Q: What does SCAN give for KAlSeS in No. 5?
A: The m_h* (harmonic average over directions) is 1.938 m0 and the 50th-percentile optical transition energy is 7.262 eV.

Task: estimate the rev-vdW-DF2 result for the point defect Lu_In in beta-indium monoselenide in No. 194 (1-in-16 replacement).
Answer: substitution energy -1.40 eV

Task: estimate the HISS result for the point defect N_O in anti-CdI2-type dititanium oxide in No. 164 (25% N doping).
Answer: density of electronic states g(E) within roughly 0.4 eV on either side of the Fermi level 0.213 states/eV per atom

Q: What does DFT-PBEsol give for SrCaMg5Ag in No. 6?
A: The calculated E_gap is 0.00 eV.

Q: What does DFT-r2SCAN give for the (11-20) surface of CaYS2 in P63/mmc (9.7 Å film)?
A: The mean nearest-neighbour (NN) spacing is 2.702 Å, the distance between the top and bottom atomic planes of the slab is 7.807 Å and the smallest interatomic separation is 2.627 Å.

Task: estimate the DFT-r2SCAN result for the point defect Al_Pt× in BaPtAl6 in No. 123 (supercell of 32 atoms).
Answer: density of electronic states g(E) within roughly 0.4 eV on either side of the Fermi level 0.247 states/eV per atom

Q: What does optB88-vdW give for the point defect Ag_Au× (next to 2 Pd and 6 Sn) in Pd3Au4AgSn8 in No. 164 (supercell of 48 atoms)?
A: The density of electronic states g(E) within roughly 0.4 eV on either side of the Fermi level is 0.381 states/eV per atom.

Q: What does DFT-PBEsol give for the (100) surface plane of Fe4Co3 in No. 139 (7.0 Å thick film)?
A: The surface energy is 2.99 J/m².

Task: estimate the r²SCAN+SOC result for a neutral Ta vacancy (site 1 of 3) in Ta3W3C2N4 in P3m1 (48-atom cell).
Answer: density of electronic states g(E) within roughly 0.4 eV on either side of the Fermi level 0.209 states/eV per atom

Q: What does DFT-r2SCAN give for the (110) surface plane of Sc2IrAl in No. 123 (11.6 Å thick film)?
A: The surface energy is 1.51 J/m².

Q: What does DFT-r2SCAN give for the point defect Vac_Ge× in BaMg4Ge2Si in No. 123 (supercell of 32 atoms)?
A: The density of electronic states g(E) within roughly 0.4 eV on either side of the Fermi level is 0.142 states/eV per atom.

Task: estimate the DFT (LDA) result for the point defect Cu_Ag in AgGaSeTe in No. 24 (12.5% Cu doping).
Answer: calculated electronic gap between occupied and empty levels 0.129 eV